Simulation summary

- KScTe2 in R-3m: r²SCAN+D3(BJ)-ATM directional harmonic mean hole mass ⟨1/mh*⟩⁻¹ 0.308 mₑ
- CdSnSTe in Cm: DFT (r2SCAN) directional harmonic mean hole mass ⟨1/mh*⟩⁻¹ 1.047 mₑ
- CaPbWO6 in P312: r²SCAN+rVV10 directional harmonic mean hole mass ⟨1/mh*⟩⁻¹ 3.759 mₑ
- NaBeP in P-6m2: DFT (r2SCAN) (remark: doubtful) directional harmonic mean hole mass ⟨1/mh*⟩⁻¹ 0.610 mₑ
- SnCdZn6Se8 in P-42m: DFT (r2SCAN) (remark: doubtful: the gap is so narrow that the bands may be inverted) directional harmonic mean hole mass ⟨1/mh*⟩⁻¹ 0.678 mₑ
- Hf2SSe3 in P-1: r²SCAN+rVV10 directional harmonic mean hole mass ⟨1/mh*⟩⁻¹ 0.300 mₑ
- GaSbSe4 in P-42c: rVV10 directional harmonic mean hole mass ⟨1/mh*⟩⁻¹ 0.507 mₑ, polycrystalline shear modulus in the Voigt-Reuss-Hill approximation 5.03 GPa, VRH Young's modulus 13.54 GPa, C11 39.89 GPa, C12 0.03 GPa
- CsAg2TlCl4 in P2/m: r²SCAN+D4 (remark: doubtful) directional harmonic mean hole mass ⟨1/mh*⟩⁻¹ 1.421 mₑ
- Na2HOCl in P21/m: DFT (LDA) (remark: doubtful) directional harmonic mean hole mass ⟨1/mh*⟩⁻¹ 1.732 mₑ
- CaMgTl2Cl6 in R-3: DFT (r2SCAN) directional harmonic mean hole mass ⟨1/mh*⟩⁻¹ 2.018 mₑ
- SrSnSe2 in R-3m: DFT (r2SCAN) directional harmonic mean hole mass ⟨1/mh*⟩⁻¹ 0.337 mₑ, polycrystalline shear modulus in the Voigt-Reuss-Hill approximation 27.89 GPa, VRH Young's modulus 70.20 GPa, C11 81.79 GPa, C12 24.90 GPa
- YSc2In3Se6 in C2/m: WC (remark: doubtful: the gap is so narrow that the bands may be inverted) directional harmonic mean hole mass ⟨1/mh*⟩⁻¹ 0.196 mₑ
- double half-Heusler Ti2Ni2InSb: DFT-PBEsol (remark: doubtful) directional harmonic mean hole mass ⟨1/mh*⟩⁻¹ 0.949 mₑ
- MgCdZn2S4 in I-42m: r²SCAN+D3(BJ) directional harmonic mean hole mass ⟨1/mh*⟩⁻¹ 0.487 mₑ
- Ca2Mg2AsSe2Cl in Imm2: MVS directional harmonic mean hole mass ⟨1/mh*⟩⁻¹ 0.674 mₑ
- InGa2Al2Sb5 in I-4m2: DFT (r2SCAN) directional harmonic mean hole mass ⟨1/mh*⟩⁻¹ 0.116 mₑ
- Ba2MgSe2Cl2 in I4/mmm: BLYP directional harmonic mean hole mass ⟨1/mh*⟩⁻¹ 0.762 mₑ, C11 53.24 GPa, C12 16.79 GPa, C13 18.96 GPa, C33 50.54 GPa
- MgSiPAs in Cc: DFT (r2SCAN) directional harmonic mean hole mass ⟨1/mh*⟩⁻¹ 0.318 mₑ
- MgCdO2 in R3m: EV93 (remark: doubtful) directional harmonic mean hole mass ⟨1/mh*⟩⁻¹ 0.876 mₑ
- RbKCl2 in Fm-3m: DFT (r2SCAN) directional harmonic mean hole mass ⟨1/mh*⟩⁻¹ 1.473 mₑ
- CuAu-ordered InCuS2: hybrid DFT (HSE06) directional harmonic mean hole mass ⟨1/mh*⟩⁻¹ 0.370 mₑ, polycrystalline shear modulus in the Voigt-Reuss-Hill approximation 27.55 GPa, VRH Young's modulus 72.92 GPa, highest Γ-point phonon frequency of the simulation cell 335.0 cm^-1, Hill-averaged Poisson ratio 0.324, isotropic aggregate VP 4.753 km/s; vs experiment: InCuS2 (roquesite, I-42d): hole mass = 1.3 m_e (Hall effect)
- CsRbTe2 in Pmc21: DFT (r2SCAN) directional harmonic mean hole mass ⟨1/mh*⟩⁻¹ 0.688 mₑ, highest Γ-point phonon frequency of the simulation cell 169.1 cm^-1, ΔH_mix relative to CsTe (Pbam) and RbTe (Pbam) 7.516 meV/atom
- CaTlInBr2Cl2 in Cm: DFT (LDA) (remark: doubtful: it relaxed to a cell whose proportions differ from the given one's by over 8%) directional harmonic mean hole mass ⟨1/mh*⟩⁻¹ 0.746 mₑ
- Y2BiSbS6 in Pm: AK13 directional harmonic mean hole mass ⟨1/mh*⟩⁻¹ 0.889 mₑ
- Y2TiMoO8 in I-4: r²SCAN-L directional harmonic mean hole mass ⟨1/mh*⟩⁻¹ 2.674 mₑ
- CaLaAgS3 in P21/m: DFT-PBEsol directional harmonic mean hole mass ⟨1/mh*⟩⁻¹ 0.932 mₑ, polycrystalline shear modulus in the Voigt-Reuss-Hill approximation 32.82 GPa, VRH Young's modulus 82.96 GPa, Hill-averaged Poisson ratio 0.264, isotropic aggregate VP 4.671 km/s
- Hf2Sn3S10 in P-3m1: DFT (LDA) directional harmonic mean hole mass ⟨1/mh*⟩⁻¹ 0.920 mₑ
- MgAg2GeS4 in P-42m: DFT-PBEsol (remark: doubtful) directional harmonic mean hole mass ⟨1/mh*⟩⁻¹ 1.476 mₑ
- Sn2Ge3SeTe4 in R3m: r²SCAN+rVV10 directional harmonic mean hole mass ⟨1/mh*⟩⁻¹ 0.364 mₑ
- Mo2SSeTe2 in R3m: rVV10 directional harmonic mean hole mass ⟨1/mh*⟩⁻¹ 1.127 mₑ, polycrystalline shear modulus in the Voigt-Reuss-Hill approximation 30.37 GPa, VRH Young's modulus 75.27 GPa, C11 145.3 GPa, C12 38.00 GPa
- InGa2Al3P6 in P3m1: DFT-PBEsol directional harmonic mean hole mass ⟨1/mh*⟩⁻¹ 0.363 mₑ, polycrystalline shear modulus in the Voigt-Reuss-Hill approximation 43.56 GPa, VRH Young's modulus 111.0 GPa, C11 144.9 GPa, C12 55.63 GPa
- AsTeBr in P63mc: rMS-RPBEl directional harmonic mean hole mass ⟨1/mh*⟩⁻¹ 0.584 mₑ